formula	space group	theory	result
Ba<sub>2</sub>CePaS<sub>6</sub>	P2<sub>1</sub>/c	r²SCAN+rVV10	electron occupation of the 5p subshell per barium atom 6.0; mean energy of the filled barium 5p states measured from the valence band edge -13.65 eV; electron occupation of the 5d subshell per cerium atom 1.8; electron occupation of the 4f subshell per cerium atom 1.2; mean energy of the filled cerium 4f states measured from the valence band edge -0.32 eV; electron occupation of the 6d subshell per protactinium atom 2.8
La<sub>2</sub>AlN<sub>3</sub>	C2/c	r2SCAN	energy spacing of the two uppermost valence bands 0.01 eV
C<sub>10</sub>H<sub>7</sub>Br<sub>5</sub>O	P-1	HSE06	theoretical direct band gap 4.27 eV; theoretical E<sub>g</sub>^SOC 4.17 eV
Sc3MnAl3Sn2	P-62m	r2SCAN	unsigned on-site spin magnetic moment (Mn, w/ SOC) 3.05 μB
NbV<sub>2</sub>Ga<sub>4</sub>	I4/mmm	r2SCAN	product of resistivity and electron mean free path along the least favourable axis 48.4 ×10⁻¹⁶ Ω m²
GdMgB<sub>5</sub>O<sub>10</sub>	P2<sub>1</sub>/c	r2SCAN	E<sub>f</sub> -2.9 eV per atom
ScRu2Si	Cmcm	r2SCAN	Fermi-level DOS projected onto Sc 3d orbitals (per eV per Sc atom) 0.30; Fermi-level DOS projected onto Ru 4d orbitals (per eV per Ru atom) 0.59; Fermi-level DOS projected onto Si 3p orbitals (per eV per Si atom) 0.20
TbRu4P12	Im-3	r2SCAN	modulus of rigidity 107 GPa; Young's modulus E 267 GPa; negative ratio of transverse to axial strain 0.25; ρ<sub>calc</sub> 5.95 g/cm3; bulk modulus under hydrostatic loading 176 GPa; elastic anisotropy (universal index) 0.01